Calculated properties

compound  case  functional  remark  IR intensity per cell summed over both in-plane directions [km/mol]
OH-terminated α-cristobalite SiO$_2$(101) with 4.9 single Si-OH groups per nm²  band of the O-H stretch of hydrogen-bonded OH bonded to Ge (one mode per cell) at the reacting site after the step Ge-O-H* + HfCl4 → Ge-O-HfCl3* + HCl (earlier: GeCl4 binds at O-H and loses Cl as HCl, then H2O replaces the grafted group's Cl with OH, releasing HCl (three times)), 1.6 nm² cell  DFT-PBEsol  not checked against measurements; the product may have lower forms; rough, from few k-points  1500